DFT results

CaMgAu₂ in #123
functional: DFT (r2SCAN)
bulk modulus: 70 GPa

Ca₆Rh₂N in #14
functional: DFT (r2SCAN)
resistivity times mean free path along worst axis: 59.7 ×10⁻¹⁶ Ω m²